First-principles data

Cd₄Zn₃S₅Te₂ (space group R3m, rhombohedral)
functional: HISS
calculated smallest valence-to-conduction band gap at the same k-point: 0.847 eV
hole effective mass mh* harmonically averaged over directions: 0.349 m0

ScRhNiCd (space group F4̄3m, cubic)
functional: RPA@r2SCAN
formation enthalpy: -0.48 eV/atom